crystal  system  method  remark  result
Rh(111) with subsurface interstitial H  H coverage 10.6 atoms/nm² (6 per cell), most weakly bound atom at its most stable subsurface site within 2.15 Å of the surface, the rest staying adsorbed  rev-vdW-DF2  -  ν_min(H) (lowest of 3 modes, fixed host) 672 cm⁻¹; middle of the three vibrational frequencies of H (host atoms fixed) 765 cm⁻¹; vibrational wavenumber of H in the frozen host (highest of its three modes) 801 cm⁻¹
H_ad on NiSi(111) (mixed Ni/Si termination)  axes b < a < c, the most weakly bound atom of an adsorbed layer of 10.4 H atoms/nm² (8 per cell), with the others left on the surface, most stable site  rev-vdW-DF2  metastable, as a structure with two adatoms bonded lies lower  ν_min(H) (lowest of 3 modes, fixed host) 610 cm⁻¹; middle of the three vibrational frequencies of H (host atoms fixed) 662 cm⁻¹; vibrational wavenumber of H in the frozen host (highest of its three modes) 2017 cm⁻¹
transition-state structure for H diffusing into the Ir(111) slab  15.5 H/nm² (9/cell), weakest-bound adatom, surface ↔ subsurface (≤ 2.15 Å deep), most stable site of each, rest on the surface  rev-vdW-DF2  rough, as the saddle is mainly a motion of other atoms  ν_⊥(H) (lower of two modes perpendicular to the path, fixed host) 1023 cm⁻¹; H vibrational frequency (higher of two transverse modes, frozen lattice) 1082 cm⁻¹
subsurface interstitial H under the Si-terminated Mo3Si(110) surface  1.5 H atoms/nm², most stable site up to 2.15 Å deep  rev-vdW-DF2  -  ν_min(H) (lowest of 3 modes, fixed host) 1152 cm⁻¹; middle of the three vibrational frequencies of H (host atoms fixed) 1195 cm⁻¹; vibrational wavenumber of H in the frozen host (highest of its three modes) 1631 cm⁻¹
Cu(111) with subsurface interstitial H  most stable subsurface site within 2.15 Å of the surface, 2.0 H per nm²  rev-vdW-DF2  -  ν_min(H) (lowest of 3 modes, fixed host) 514 cm⁻¹; middle of the three vibrational frequencies of H (host atoms fixed) 804 cm⁻¹; vibrational wavenumber of H in the frozen host (highest of its three modes) 807 cm⁻¹
single H atom inserted into amorphous WSi2  in one cell, at the most stable site, with nearby atoms W 1.84, W 1.92, Si 2.27 Å away  r2SCAN  a learned potential made the glass  hydrogen vibrational wavenumber in the fixed host (lowest of three modes) 549 cm⁻¹; H vibrational frequency (host atoms fixed, middle of three modes) 782 cm⁻¹; vibrational frequency ν_max of H (highest of 3 modes, fixed host) 1486 cm⁻¹
Ru(0001) with subsurface interstitial H  H coverage 15.7 atoms/nm² (9 per cell), most weakly bound atom at its most stable subsurface site within 2.15 Å of the surface, the rest staying adsorbed  rev-vdW-DF2  -  ν_min(H) (lowest of 3 modes, fixed host) 737 cm⁻¹; middle of the three vibrational frequencies of H (host atoms fixed) 1051 cm⁻¹; vibrational wavenumber of H in the frozen host (highest of its three modes) 1055 cm⁻¹
saddle point for H migration into the Co/Si-terminated (100) surface of CoSi  10.3 H/nm² (8/cell), weakest-bound adatom, surface ↔ subsurface (≤ 2.15 Å deep), most stable site of each, rest on the surface  rev-vdW-DF2  rough, as the saddle is mainly a motion of other atoms  ν_⊥(H) (lower of two modes perpendicular to the path, fixed host) 1065 cm⁻¹; H vibrational frequency (higher of two transverse modes, frozen lattice) 1181 cm⁻¹